compound & space group & case & functional & remark & result \\
\hline
h-BN & - & Fe interstitial defect & DD-RSH-CAM & a lower state may be missing; this method missed its lab check on levels & 0–0 transition energy for electron capture starting from charge state +2 4.24 eV; d_FC (electron capture, initial charge state +2) 0.49 eV; average vibrational quantum for electron capture by a centre of charge +2 126 meV; Huang–Rhys factor S (lower bound, electron capture, q = +2) 3.9; classical activation energy for non-radiative electron capture by a centre of charge +2 7.10 eV; peak emission energy E_em for electron capture at charge +2 (if radiative) 3.75 eV \\
tetragonal O3PbTi & - & Cu interstitial defect & DD-RSH-CAM & a lower state may be missing; this method missed its lab check on levels & zero-phonon line (ZPL) for hole capture at q = +1 2.79 eV; reorganisation energy λ for hole capture by a centre of charge +1 1.61 eV; average vibrational quantum for hole capture by a center of charge +1 47 meV; classical hole capture barrier (q = +1) 0.22 eV; emission maximum assuming radiative hole capture by a center of charge +1 1.18 eV; luminescence band width at 300 K for capture of a hole by the defect with charge +1 0.76 eV \\
monoclinic ZrO2 & P21/c & interstitial Cr & r²SCAN with HSE06 band edges & a lower state may be missing; an unsure finite-size correction & 0–0 transition energy for electron capture starting from charge state +3 2.83 eV; d_FC (electron capture, initial charge state +3) 1.35 eV; average vibrational quantum for electron capture by a centre of charge +3 50 meV; Huang–Rhys factor S (lower bound, electron capture, q = +3) 27.3; classical activation energy for non-radiative electron capture by a centre of charge +3 0.40 eV; emission FWHM at 300 K for electron capture in charge state +3 0.71 eV \\
sapphire (Al2O3) & - & Rh atom occupying an Al lattice site & DD-RSH-CAM & - & zero-phonon line (ZPL) for hole capture at q = -1 6.33 eV; reorganisation energy λ for hole capture by a centre of charge -1 1.64 eV; average vibrational quantum for hole capture by a center of charge -1 81 meV; Huang–Rhys factor S (lower bound, hole capture, q = -1) 20.3; classical hole capture barrier (q = -1) 3.36 eV; emission maximum assuming radiative hole capture by a center of charge -1 4.70 eV \\